Compound; Symmetry; System; Functional; Minimum site-exchange energy of two unlike atoms [eV]
Co₂Ga; Pnma; -; r2SCAN meta-GGA; 0.60
Ca₃Pd₂Sn₂; Pbcm; -; r2SCAN meta-GGA; 1.28
YFeCo₃B; P6/mmm; -; r2SCAN meta-GGA; 0.34
La₂Cu₂In; P4/mbm; -; r2SCAN meta-GGA; 1.37
YCuGa₂; Cmmm; -; r2SCAN meta-GGA; 0.50
Y₁₁Mg₉Cu₄; Cmmm; -; r2SCAN meta-GGA; 0.71
Ag2BeSiTe4; I-4; -; r2SCAN meta-GGA; 0.81
AgHg₂AlSe₄; I-42m; -; r2SCAN meta-GGA; 0.19
Zr₄Ga₃C₆; P6₃/mmc; -; r2SCAN meta-GGA; 3.17
CdInSbTe; R3m; -; r2SCAN+rVV10; 0.44
Fe₂Pt₃Al; P4/mmm; elements: metals; r2SCAN meta-GGA; -0.23
Mn₅Al; Cmmm; -; r2SCAN meta-GGA; 0.35
Ba₃Bi₂Se₆; C2/m; -; r2SCAN meta-GGA; 0.12
Ba₂TaN₃; C2/c; -; r2SCAN meta-GGA; 4.40
CaRh; Pm-3m; elements: metals; r2SCAN meta-GGA; 1.19
Zr₃CoN; Cmcm; -; r2SCAN meta-GGA; 4.03
NiCuAl; P-3m1; elements: metals; r2SCAN meta-GGA; -0.06
Tl₂ZnSiTe₄; I-42m; -; r2SCAN+rVV10; 0.51
DyMnOs; Cmcm; elements: metals; r2SCAN meta-GGA; 0.26
Al₂MoO₆; P4₂/mnm; elements: metals; r2SCAN+U; 1.34
Tb₂Ni₂In; Cmmm; -; r2SCAN meta-GGA; 2.18
Li₃Ni₂SbO₆; C2/m; elements: metals; r2SCAN+U; 0.44
Dy₂CdTe₄; Fd-3m; -; r2SCAN meta-GGA; 1.46
Mg₄GeN₄; P-1; -; HSE06 hybrid DFT; 1.70